When vacancy-compensated Zn-doped Pca2₁ ZrO2, Zn on 3.12% of cation sites and vacancies on 1.56% of O sites (zero external stress, one Zr31ZnO63 SQS supercell, one domain, index 1 for the long axis and 3 for the polar axis, pointing along P relative to fluorite) is calculated with r2SCAN (remark: not checked against measurements), the piezoelectric stress coefficient e33 is -1.32 C/m², the piezoelectric stress coefficient e31 is -1.86 C/m², the piezoelectric stress coefficient e32 is -1.89 C/m², the piezoelectric stress coefficient e15 is -0.26 C/m² and the piezoelectric stress coefficient e24 is 0.69 C/m².
When an N DB with three Ga back bonds near the Al2O3/(0001) GaN interface (1.1 Å into the GaN from interface 2, the N face, (000-1), of GaN against Al2O3, total charge 0, reaction: N-H + H′2 → N-H′ + HH′) is calculated with RPBE (remark: one path at one site in one model; not checked against measurements), the forward energy barrier is 1.68 eV, the reverse barrier is 1.68 eV and the reaction energy (negative = exothermic) is 0.00 eV.
We ran r²SCAN+rVV10 on a free-standing (111) film of 8 cation layers cut from polar orthorhombic (Pca21) HfO2 (polar axis c, in-plane lattice relaxed, with areas as cut, bare) (remark: not checked against measurements; the k-mesh can miss a band edge) and found that its bulk-based EA of the positively polarized surface is 0.50 eV and its electron affinity from the bulk CBM at the negative polar surface is 4.32 eV.
We ran optB88-vdW//rev-vdW-DF2 on the reaction Co(acac)* → Co* + acac* on Co/Si-terminated CoSi(100) (acac: acetylacetonate) (remark: the same calculation in rev-vdW-DF2 missed its lab check; the saddle has no imaginary mode on a rigid slab; the barrier may be too low, as DFT didn't follow the whole path; a much lower path may exist) and found that its forward activation barrier from the adsorbed reactant is 1.43 eV.
When substitutional N on the O site in amorphous In-Zn-O (In:Zn = 1:5) (O site, d(O–Zn) = 2.00, 2.11 Å and d(O–In) = 2.15, 2.21 Å in the defect-free cell, EF = E_CBM, chemical potentials from ½N2 and ½O2) is calculated with r2SCAN (remark: a learned potential made the glass; not checked against measurements, and a related check on crystals missed; a single hole may be bound too weakly; one site in one model), the ΔEf (charge 0) is 4.67 eV.
When C on O's site next to Ga on Si's site in α-quartz SiO2 (space group P3221) (charge -1, spin 1, about C1 symmetry, nucleus: Si with 3 O at 1.62 to 1.63 Å and 1 C at 1.77 Å, 1.77 Å from the atom with the most spin) is calculated with PBEsol on HSE06 geometries, the Voronoi spin population of the atom is 0.076 electrons.
When gaseous Rh(hfac)(cod) (name: (1,5-cyclooctadiene)(hexafluoroacetylacetonato)rhodium) is calculated with ωB97M-V without VV10//ωB97X-D3(BJ), the dipole moment is 3.70 D.
We ran transition-state theory on r²SCAN+rVV10 on tricarbonyl(trimethylenemethane)ruthenium adsorbed on a full inhibitor layer of trimethoxy(propyl)silane (bound by Si(nPr)(OMe)3 → SiC5H13O2* + CH2O* + ½ H2; 2.0 per nm²) on clean (110) surface of tungsten (surface cell area 1.48 nm², p = 10 Pa) (remark: not checked against measurements; with estimated vibrations) and found that its log₁₀ of the equilibrium fractional surface coverage of the undissociated molecule at 250 °C, reactions excluded is -7.9.
When rock salt Al0.75Sc0.25N with Be on 6.25% of the cation sites and compensating vacancies on 2.08% of the N sites (stress-free, one quasi-random Al33Sc12Be3N47 cell) is calculated with HSE06 on r²SCAN+rVV10 geometries (remark: this method missed its lab check), the calculated energy band gap (counting any defect levels) is 2.40 eV.
When the gas-phase dissociative electron attachment e⁻ + SnH3(iPr) → SnH3⁻ + iPr is calculated with B2GP-PLYP-D3(BJ)//ωB97X-D3(BJ) (remark: not checked against measurements), the 0 K thermochemical limit for the reaction is 0.76 eV.
When an O atom (bonded to 1 In and 3 Zn; 2.71 Å from the defect) at interstitial H (charge -1; as a hydroxyl; nearest metals Zn at 2.5 Å, Zn at 2.5 Å, Zn at 2.6 Å, Ga at 2.7 Å and In at 2.8 Å) in a-InGaZnO (In:Ga:Zn = 1:1:2) is calculated with r2SCAN (remark: such values missed their lab check; a learned potential made the glass; metals trap two of the electrons, and in HSE06 such forms are almost never as stable as charge +1; includes a lasting rearrangement of the glass), the ¹⁷O QCC (C_Q) is 4.22 MHz and the electric field gradient asymmetry parameter is 0.23.
When Os replacing Ga in wurtzite gallium(III) nitride (space group P63mc) (spin-polarized, total moment 2 μB at charge state +3 and 1 μB at charge state +2) is calculated with HSE06 (remark: such barriers missed their lab check, and real ones can be far lower), the Marcus barrier for electron capture in charge state +3 is 2.38 eV, the classical thermal barrier for hole capture from the 1D configuration-coordinate model, starting charge state +2 is 0.01 eV and the Marcus activation energy for hole capture by the defect in charge state +2 is 0.01 eV.
When the reaction Si2H3(g) → SiH2(g) + SiH(g) (parent molecule: disilenyl radical) is calculated with r²SCAN-D4//ωB97X-D3(BJ) (remark: not checked against measurements), the BDE at 0 K is 2.79 eV.
We ran PBE0-D3(BJ)//ωB97X-D3(BJ) on the gas-phase dissociation InMe(NEt2) → InMe + NEt2 (remark: not checked against measurements) and found that its BDE at 0 K is 1.01 eV.
We ran r²SCAN+rVV10 on the reaction RuO4 → RuO3* + O* at a full inhibitor layer of CF3COOH (bound by CF3COOH → C2O2F3* + ½ H2; 6.3 per nm²) on clean (0001) surface of ruthenium (lateral cell area: 1.57 nm²) (remark: the inhibitors move aside, over an unknown barrier) and found that its shorter reacting Ru–O bond distance at the saddle point is 2.10 Å and its reacting Ru-O distance at the transition state (longer of two) is 3.03 Å.
We ran rev-vdW-DF2//r²SCAN+rVV10 on the reaction H(g) + CH3* → CH2* + H2(g) (abstraction by a radical) at a surface C atom at a step's edge on stepped (0001) surface of 4H-SiC (bilayer step height), all other surface sites capped by H (co-adsorbed H on an adjacent C, slab supercell with 2.62 nm² surface area per side) (remark: r2SCAN+rVV10 missed its lab check on barriers) and found that its surface reaction barrier from the adsorbed reactant, E_act is 0.11 eV, its ETS − E(separated reactants) is 0.04 eV, its activation energy of the reverse reaction starting from the adsorbed products is 0.64 eV and its overall activation energy, largest rise from any state to a later one, with desorption included is 0.11 eV.
We ran LC-ωPBE-D3(BJ)/SMD//B3LYP-D4 on the aqueous cleavage of the Si-Si bond of SiH(NH2)2-SiH3 (a cluster model of silicon-rich nitride) by OH⁻ (3 further explicit waters, etchant at 1 mol/L, associative path) (remark: this method missed its lab check) and found that its overall free-energy barrier ΔG‡ (25 °C, largest climb from the reactants or any earlier minimum) is 49.3 kJ/mol and its common logarithm of the transition-state theory (TST) rate per bond per second in 1 molar etchant at 25 °C is 4.2.
When gaseous WO(OH)2⁻ (doublet, anion of: dihydroxooxotungsten) is calculated with ωB97X-D3(BJ), the shortest W–O bond length (central atom to ligand) is 1.717 Å, the largest W–O separation between centre and ligand is 1.957 Å, the smallest oxygen–tungsten–oxygen angle is 118 degrees and the maximum bond angle θ(O-W-O) is 121 degrees.
When a surface Ga atom (bonded to 4 O; 3.4 Å below the surface's top heavy atom; one of 4 alike) of (010)-oriented β-Ga2O3 with a hydroxylated surface (terminal OH: 5.8 × 10¹⁴ cm⁻², bridging OH: 5.8 × 10¹⁴ cm⁻²) is calculated with HSE06 ΔSCF on r²SCAN+rVV10 geometries (remark: its lab check passed, but had no case like this), the Ga 2p3/2 core-level shift with respect to the substrate line is 0.18 eV.
When MoO2(NH2)Br2* → MoO2(HBr)(NH)Br* on the Mo/N-terminated β-Mo2N(001) surface is calculated with r²SCAN+rVV10//rev-vdW-DF2 (remark: the same calculation in rev-vdW-DF2 missed its lab check; the top lies below the separated reactants or products), the forward activation barrier from the adsorbed reactant is 1.66 eV.
We ran LAK on r²SCAN geometries on an O atom (bonded to 3 In and 1 Ga; 3.21 Å from the defect) at an O vacancy holding one H (charge -1; as H on metal; the missing O was bonded to 3 In and 1 Ga; nearest metals Ga at 1.9 Å, In at 2.6 Å, In at 2.7 Å, In at 3.1 Å and Ga at 3.2 Å) in amorphous InGaZnO4 with a low mass density of 5.53 g cm⁻³ (remark: such values missed their lab check; a learned potential made the glass; metals trap two of the electrons, and in HSE06 such forms are almost never as stable as charge +1; includes a lasting rearrangement of the glass; the sign means little, as η is near 1) and found that its ¹⁷O QCC (C_Q) is 1.78 MHz.
When interstitial B in TiN (space group Fm-3m) (under 1 bar each of B2H6 and H2, if no compound forms) is calculated with RPBE on rescaled r²SCAN geometries (remark: not checked against measurements), the log₁₀ ceq (dissolved B atoms per host atom, T = 100 °C) is -57.5, the log₁₀ ceq (dissolved B atoms per host atom, T = 400 °C) is -29.4 and the log₁₀ ceq (dissolved B atoms per host atom, T = 800 °C) is -16.3.
When a lattice N atom given an initial recoil energy in trisilicon tetranitride (182-atom β-Si3N4 cell at 0 K, struck atom outside the threefold axes with 3 bonds to Si, momentum tilted approx. 3° from [10-10] and 74° from the direction of a bonded neighbour, N atom at forward distance 4.2 Å and lateral offset 0.2 Å) is calculated with r²SCAN molecular dynamics (remark: not checked against measurements), the total formation energy of the relaxed defects left by a recoil of 20.6 eV is 10.32 eV.
We ran r²SCAN+rVV10 on HfO2 in the polar orthorhombic Pca2_1 structure with Y replacing 3.12% and Sc replacing 3.12% of the cations, charge-balanced by vacancies on 1.56% of the O sites (at zero stress, one Hf30YScO63 SQS realization, spatially uniform switching, roles of polar and spacer layers exchanged) (remark: this method missed its lab check; another path to the same state is lower; real films switch at far lower fields) and found that its intrinsic coercive field for forward switching, from the steepest slope of the energy path is 18.2 MV/cm and its Ec,int from the path's maximum slope, backward direction is 15.3 MV/cm.
When the NO(ads) layer on ScSi(010) (Sc/Si-term., c < a < b) (simulation cell of 1.16 nm² in the surface plane) is calculated with rev-vdW-DF2 (remark: not checked against measurements; the surface itself rearranges; at best metastable in rev-vdW-DF2; the program warned about an electronic state; may be far too high, as forms that rebuild the surface were set aside), the integral adsorption energy per adsorbate at 8.6 nm⁻² (negative if bound) is -3.33 eV.
We ran RPBE//rev-vdW-DF2 on the reaction OSiO* → SiO* + O* on Ni-terminated δ-Ni2Si(100) (axes b < a < c) (remark: not checked against measurements) and found that its reaction energy at infinite separation of the adsorbed species is 0.45 eV.
We ran detailed balance with unit sticking on RPBE//rev-vdW-DF2 on NO adsorbed on Si-terminated ZrSi2(021) (axes c < a < b) (remark: the same calculation in rev-vdW-DF2 missed its lab check on binding energies; the surface itself rearranges) and found that its base-10 logarithm of the desorption rate constant in s⁻¹ at 200 °C is -3.3, its base-10 logarithm of the desorption rate constant in s⁻¹ at 300 °C is 0.2 and its base-10 logarithm of the desorption rate constant in s⁻¹ at 400 °C is 2.7.
When an O atom (of a hydroxyl; neighbours In at 2.19 Å (which has 5 O), In at 2.25 Å (5 O), In at 2.54 Å (6 O); H at 0.978 Å; 0.98 Å from the defect) at interstitial H (charge +1; as a hydroxyl; nearest metals In at 2.6 Å, In at 2.6 Å, In at 2.6 Å, In at 3.1 Å and In at 3.5 Å) in amorphous-phase In2O3 (spectrum broadened by 1 eV, photon energies calibrated using the experimental ZnO peak) is calculated with r²SCAN with a full core hole (remark: such values missed their lab check; a learned potential made the glass), the O K-edge onset energy (σ = 0.25 Mb) is 533.17 eV, the center of mass of the O K-edge XAS spectrum between 528 and 548 eV is 539.14 eV, the O K-edge XANES peak energy (peak 1 of 2) is 535.7 eV and the position of the 2nd of 2 oxygen K-edge absorption peaks is 538.9 eV.
We ran RPBE ΔSCF on r²SCAN+rVV10 geometries on an F atom (bonded to H, and to Ti of the surface) of intact adsorbed HF on clean C54-TiSi2(001) (adsorption density 0.64 nm⁻²) (remark: not checked against measurements; the thin slab distorts; the surface is metastable, as it has a lower form) and found that its chemical shift of the fluorine 1s binding energy relative to fluorine bonded to hydrogen in HF vapour, corrected by adding the work function of the adsorbate-free surface is -4.02 eV.
We ran ωB97X-D3(BJ) on the pre-reaction complex of the gas-phase ligand exchange AlF3 + SiH3N(CH3)2 → Al(N(CH3)2)F2 + SiH3F (singlet state) and found that its entropy relative to the separated reactants at 298 K and 1 bar is -167.5 J/(mol K) and its Hirshfeld charge of the first reactant fragment is -0.38 e.
When an Ar interstitial in ferroelectric orthorhombic zirconium oxide is calculated with DD-RSH-CAM (remark: the guest may have taken a host atom's site), the dNN(Ar–Zr) at q = +2 is 2.46 Å.
We ran r²SCAN+rVV10 on the etch step (*Si)2(*SiF)SiF + H2O(g) → (*Si)2(*SiF)Si(OH) + HF(g) (H2O replacing F) on dimerized Si(100)-(2×1) with one terminal Si-F bond per dimer atom (periodic slab with a lateral area of 1.18 nm²) and found that its Si-O distance at the transition state (a bond that the reaction forms) is 1.82 Å, its F-H distance at the transition state (a bond that the reaction forms) is 1.34 Å, its oxygen–hydrogen separation in the transition state for the bond that breaks is 1.08 Å, its silicon–fluorine separation in the transition state for the bond that breaks is 2.09 Å and its lower bound on the imaginary frequency of the transition state is 480 cm^-1.